Calculated properties

RPBE on r2SCAN geometries predicts that one impact of a neutral 5 eV F atom on p(2×2)-reconstructed clean Si(100) with buckled dimers (normally incident on a substrate at 0 K, aimed 0.1 Å off the outermost silicon atom, along a line 0.10 Å from top-layer silicon and 1.82 Å from silicon 1.4 Å beneath the top, when the projectile experiences its largest force) (remark: not checked against measurements; one trajectory, not a mean) has a potential energy (relative to the slab at rest and the projectile far away) of 2.24 eV.
r2SCAN ΔSCF gives a Ti atom (bonded to 1 O at 1.96 Å, 5 N at 2.02 to 2.35 Å and 1 F at 2.08 Å; bonded to the added F; in the electrode's outer plane) at F on O's site (2.0 Å into the monoclinic ZrO2(010) from the electrode's outer plane) in a stack of m-phase ZrO₂(010) film between TiN(001) contacts with 5.5 added oxygen atoms per square nanometer (remark: atoms' shifts narrowly missed their lab check; one small model of the interface) a core-level Ti 2p3/2 binding energy (from the Fermi level, calibrated to one measured line) of 456.18 eV and a core-level Ti 2p binding-energy shift (relative to the mean line inside the electrode without the defect) of 1.14 eV.
r2SCAN+rVV10 predicts that bromine incorporated on the arsenic sublattice in Al4Sb3As [P-43m, No. 215] (chemically ordered alloy) has a unpaired electrons (charge +2) of 0.0, a unpaired electrons (charge +1) of 1 and a local moment on the Br atom (charge +1, in its PAW sphere) of 0.00 μB.
DD-r2SCAN gives Ir_Ti in tetragonal strontium titanate (N↑ − N↓ equivalent to 2 μB at q = +1 and 1 μB at q = 0) (remark: depends on the cell's size; may include a distortion of the host itself; such values missed their lab check) a relaxation energy (charge +1, from the geometry of charge 0) of 0.87 eV, a Huang Rhys factor (charge +1, from the geometry of charge 0) of 16, an effective phonon energy (charge +1, along the +1/0 configuration coordinate) of 45 meV, a relaxation energy (charge 0, from the geometry of charge +1) of 0.89 eV, a Huang Rhys factor (charge 0, from the geometry of charge +1) of 16 and an effective phonon energy (charge 0, along the +1/0 configuration coordinate) of 46 meV.
RPBE gives the Oᵢ–V_Ti center in Al₂Ti intermetallic [Cmmm] (cell chosen so that a < b) (remark: not checked against measurements) a formation energy relative to that of O's most stable site (extreme Al-rich limit, where a native defect costs no energy) of 0.01 eV, a formation energy relative to that of O's most stable site (extreme Ti-rich limit, where a native defect costs no energy) of 1.41 eV and a formation energy relative to that of O's most stable site (chemical potentials midway between their two extremes) of 0.71 eV.
HSE06 ΔSCF predicts that an O atom (bonded to 2 Si at 1.61 to 1.67 Å with an angle of 126°; 2.4 Å from the defect's centre; 0.8 Å into the amorphous Si3N4 from the interface) at a Si dangling bond (backed by two N and one O) with added Br (charge 0; 0.2 Å into the amorphous SiO2 from the interface) in a stack of SiO₂/Si₃N₄ (remark: atoms' shifts narrowly missed their lab check; one small model of the interface; includes this model's interface dipole) has a core-level O 1s binding-energy shift (relative to the mean line inside the amorphous SiO2 without the defect) of -0.30 eV.
r2SCAN meta-GGA gives cleavage fracture on (01-12) planes in IrAl₃ intermetallic [P6₃/mmc] (Na₃As-type, cleaved between atomic planes spaced 0.89 Å apart, both surfaces Ir/Al-terminated) a rigid separation energy (at a rigid opening of 0.15 Å) of 0.107 J/m², a rigid separation energy (at a rigid opening of 0.3 Å) of 0.369 J/m², a rigid separation energy (at a rigid opening of 0.45 Å) of 0.716 J/m², a rigid separation energy (at a rigid opening of 0.6 Å) of 1.100 J/m², a rigid separation energy (at a rigid opening of 0.8 Å) of 1.615 J/m² and a rigid separation energy (at a rigid opening of 1.05 Å) of 2.171 J/m².
rev-vdW-DF2 gives the band of the twist of CH2 bonded to two Mo and O (one mode per cell) at the reacting site after the step OMe* → H2C=O* + H* (earlier: OMe is adsorbed alone) on bare Mo(110) (1.1 nm² cell) (remark: not checked against measurements; the product may have lower forms) an infrared intensity (per cell, field normal to the surface) of 0.1 km/mol.
r2SCAN+rVV10 predicts that the reaction Li(CF3COO)* → Li vacancy + Li(CF3COO)(g) at a top Li atom (originally bonded to 5 F) on LiF(100) (1.18 nm² cell) (remark: not checked against measurements) has a desorption energy of the etch product of 3.27 eV.
TASK on r2SCAN geometries gives Br_S-doped wurtzite CdS (P63mc, 2.78% of S sites, 5.5×10²⁰ cm⁻³) (ordered doping with neutral centers, lattice parameters constrained to undoped r2SCAN+rVV10 values, excluding spin-orbit coupling) (remark: not checked against measurements) a Fermi level above the conduction band edge (undoped host with as many electrons in rigid bands) of 0.822 eV and a density of states at the Fermi level (undoped host with as many electrons in rigid bands) of 1.3e+21 per eV per cm³.
ωB97X-D3(BJ) gives gaseous Y(SiCl3)Cl2 (remark: a species has a lower isomer) a dipole moment of 1.10 D.
DD-RSH-CAM predicts that Y_Ti in tetragonal perovskite barium titanate (remark: the perfect host is probably unstable at 0 K; the carriers may be the host's own; a charge may not be stable; this method missed its lab check) has a highest stable charge of 1 e.
HSE06 hybrid DFT predicts that H interstitial in amorphous In-Ga-Zn-O (In:Ga:Zn = 5:1:6) (number of atoms: 162, sample index: 3, Fermi level: CBM, reference: ½H₂) (remark: a learned potential made the glass; the activation energy is too high, to judge by measurements) has a lowest formation energy plus long-range migration barrier (charge +1) of -0.17 eV.
r2SCAN meta-GGA gives N substituting for O at the (100) twin boundary in monoclinic HfO2 (substituting on the most compressed O site, charge -1, one solute atom per 1.10 nm²) (remark: not checked against measurements; no finite-size charge correction) a segregation energy from a substitutional site in bulk HfO2 (negative if bound) of -0.05 eV.
r2SCAN-D4/SMD//B3LYP-D4 predicts that Si–H oxidation in Si(SiH₃)₃–H (Si cluster model) by H₂O₂(aq) (microsolvated by 2 additional H2O, c(etchant) = 1 mol/L, oxidation in multiple steps) (remark: this method missed its lab check; the change with temperature is unreliable) has a log10 of the Eyring rate per bond in s⁻¹ (80 °C, 1 mol/L of etchant) of -6.1.
optB86b-vdW on r2SCAN geometries gives vacancy-mediated migration of Be in molybdenum monocarbide [P-6m2] (replacing carbon, with a carbon-site vacancy as its partner) (remark: not checked against measurements) a solute-vacancy binding energy (positive if they attract) of 0.33 eV.
rev-vdW-DF2 gives the band of the Si-O stretch of OH bonded to Si (the higher in wavenumber of 2 such; one mode per cell) at the reacting site after the step O-SiMe3* + SiH(NMe2)3 → O-SiH(NMe2)2* + SiMe3(NMe2) (earlier: SiMe3(NMe2) binds at O-H and loses NMe2 as HNMe2) on SiO₂(101) (α-cristobalite, 4.9 single silanols/nm²) (supercell cross-section 1.6 nm²) (remark: not checked against measurements; the product may have lower forms) an infrared intensity (per cell, field normal to the surface) of 100 km/mol.
transition-state theory on r2SCAN+rVV10 with RPBE's prefactor predicts that a single Nb adatom at an A step (with a square microfacet) of Ni(111) (remark: this method missed its lab check on barriers; the adatom is metastable, as it's lower once it enters or rearranges the surface; only a scale, as the barrier is under 3 kT) has a rate per path of hopping on the terrace (25 °C) of 4.3e+11 s⁻¹, a rate per path of hopping on the terrace (100 °C) of 6.4e+11 s⁻¹, a rate per path of hopping on the terrace (250 °C) of 9.9e+11 s⁻¹ and a rate per path of hopping on the terrace (400 °C) of 1.3e+12 s⁻¹.
HSE06 hybrid DFT gives W_Ga in IGZO [P2/m] (Ga and Zn ordered in rows, charge +2, spin 1/2, about Cs symmetry, nucleus: In with 6 O at 2.15 to 2.32 Å, 3.73 Å from the atom with the most spin) (remark: sensitive to the k-mesh; the isotropic part lacks core polarization) a principal ¹¹⁵In hyperfine value (smallest in size) of 75.2 MHz, a principal ¹¹⁵In hyperfine value (middle in size) of 75.5 MHz and a principal ¹¹⁵In hyperfine value (largest in size) of 87.1 MHz.
ωB97M-V//r2SCAN+rVV10 predicts that HCOOH on the bare (111) surface of bixbyite In₂O₃ (intact molecule, surface coverage 0.56 nm^-2) (remark: at best metastable, as a reacted form is lower in r2SCAN+rVV10; a bond of the surface opens) has an adsorption energy (negative if bound) of -1.21 eV.
TASK on r2SCAN geometries gives ZnTe (F-43m) with Cu replacing 3.12% of the Zn atoms (5.6×10²⁰ cm⁻³) (ordered doping with neutral centers, lattice parameters constrained to undoped r2SCAN+rVV10 values, excluding spin-orbit coupling) (remark: not checked against measurements) an energy of the conduction valley at L relative to the band edge (undoped host) of 0.259 eV and a change on doping in the energy of the conduction valley at L relative to the band edge of 0.002 eV.
ωB97M-V/SMD//B3LYP-D4 predicts that HF₂⁻-induced Si–Si cleavage of Si(SiH₃)(OH)₂-SiH₃ in water (cluster model for Si) (etchant at 1 mol/L, no additional explicit waters, associative path) (remark: this method missed its lab check; with so few waters the separated reactants lie too high, so the etchant seems too reactive) has a Gibbs energy of the reactant complex relative to the separated reactants (25 °C) of -4.0 kJ/mol, a Gibbs energy of the first transition state relative to the separated reactants (Si-F forms, 25 °C) of 24.7 kJ/mol, a Gibbs energy of the intermediate relative to the separated reactants (adduct, 25 °C) of 11.1 kJ/mol, a Gibbs energy of the second transition state relative to the separated reactants (Si-Si breaks and 2 H transfers, 25 °C) of 29.3 kJ/mol and a Gibbs energy of the product complex relative to the separated reactants (25 °C) of -140.3 kJ/mol.
rev-vdW-DF2 gives adsorbed BH₂ on Ir(211) with preadsorbed F at 14.6 atoms/nm² (cell cross-section 1.09 nm^2) (remark: the layer rearranges into a higher form than its reference, and a lower one may exist; the layer has a lower arrangement that the search missed) a shortest bond from adsorbate B to surface Ir of 2.12 Å, a shortest bond from adsorbate H to surface Ir of 1.67 Å and a longest B-H bond length within the adsorbate of 1.49 Å.
RPBE//rev-vdW-DF2 predicts that CH2OH adsorbed on Ru(0001) precovered with 11.8 O per nm² (1.02 nm² cell) (remark: the same calculation in rev-vdW-DF2 missed its lab check on clean surfaces) has a formation energy (against CH4(g), H2O(g) and H2(g)) of 2.06 eV and a change in adsorption energy from the clean surface (positive if weaker) of 0.36 eV.
PBEsol on HSE06 geometries predicts that an O vacancy (charge +2; 5.8 Å into the amorphous SiO2 from the interface; nearest its centre are O at 1.8 Å, Si at 1.9 Å and Si at 2.0 Å) in a stack of o-phase Hf₀.₅Zr₀.₅O₂(100) on an amorphous SiO₂ layer (remark: atoms' shifts narrowly missed their lab check; one small model of the interface; the alloy is an ordered stand-in) has an initial-state O 1s binding-energy shift caused by the defect (one atom 1.8 Å from the defect's centre) of 3.01 eV, an initial-state Si 2p binding-energy shift caused by the defect (one atom 1.9 Å from the defect's centre) of 3.03 eV, an initial-state Si 2p binding-energy shift caused by the defect (one atom 2.0 Å from the defect's centre) of 3.03 eV, an initial-state O 1s binding-energy shift caused by the defect (one atom 2.1 Å from the defect's centre) of 2.76 eV, an initial-state O 1s binding-energy shift caused by the defect (one atom 2.6 Å from the defect's centre) of 2.61 eV and an initial-state O 1s binding-energy shift caused by the defect (one atom 2.7 Å from the defect's centre, the 3rd highest in value of 3 sorts there) of 2.49 eV.
LAK with a full core hole on r2SCAN geometries gives the mean spectrum of 8 random O atoms in indium gallium oxide (amorphous, 3 In per 1 Ga) (defect-free, melt-quenched sample 8, broadened by 1 eV, energy scale aligned to the experimental peak of ZnO) (remark: not checked against measurements; a learned potential made the glass) a peak cross-section of the O K-edge absorption (1st of 2 peaks) of 0.91 Mb and a peak cross-section of the O K-edge absorption (2nd of 2 peaks) of 0.72 Mb.
HSE06 at r2SCAN's lattice gives the B_Al–Ca_Al center in aluminum nitride (q = 0, point group Cs) a bond length B-N (the shortest at the defect) of 1.436 Å.
HSE06 on r2SCAN+rVV10 geometries predicts that AlN in the NaCl (B1) structure containing 2.08% lithium and 4.17% silicon on the metal sites (unstressed, disorder represented by a single Al₄₅Si₂LiN₄₈ quasirandom cell) (remark: this method missed its lab check) has a calculated band gap (counting any defect levels) of 5.43 eV.
r2SCAN-D4/SMD//B3LYP-D4 with 12 explicit outer waters predicts that the displacement of one H₂O from [Y(H₃SiO₄)(H₂O)₇]²⁺(aq) by H₃SiO₄⁻(aq) to form [Y(H₃SiO₄)₂(H₂O)₆]⁺(aq) (ligand, in any protonation state: silicate) (remark: the same calculation in ωB97M-V/SMD missed its lab check; the method's mean absolute error on like measurements is 2.9 log units) has a log10 of the binding constant at 25 °C of 5.1.
HSE06 ΔSCF on r2SCAN geometries predicts that a Ga atom (with a share of the trapped electrons; neighbours O at 1.90, 1.94 and 2.16 Å; nearest metal Ga at 2.62 Å; 3.17 Å from the defect) at interstitial H (charge -1; as a hydroxyl; nearest metals Ga at 2.5 Å, In at 2.6 Å, Ga at 2.8 Å, In at 2.9 Å and Ga at 2.9 Å) in indium gallium oxide (amorphous, 1 In per 2 Ga) (remark: not checked against measurements; a learned potential made the glass; metals trap two of the electrons, and in HSE06 such forms are almost never as stable as charge +1; includes a lasting rearrangement of the glass; without the cell's charged background, about 0.2 eV higher per unit of positive charge) has a core-level Ga 2p binding-energy shift (relative to its element's mean in the defect-free film) of -0.47 eV.
r2SCAN meta-GGA gives Hᵢ in nickel disilicide [Fm-3m] (another low-lying configuration, hydrogen surrounded by 1 nickel and 2 silicon atoms, 1.39 Å from the nearest silicon position in the pristine host) a shortest H-Ni distance of 1.58 Å and a shortest H-Si distance of 1.64 Å.
PW6B95-D3(BJ)//ωB97X-D3(BJ) predicts that the prereaction complex for the ligand exchange Ta(CH₃)₂Br₃(g) + Al(CH₃)₃(g) → Ta(CH₃)₃Br₂(g) + Al(CH₃)₂Br(g) (singlet state) (remark: not checked against measurements) has an enthalpy at 298 K relative to the separated reactants of -33.0 kJ/mol.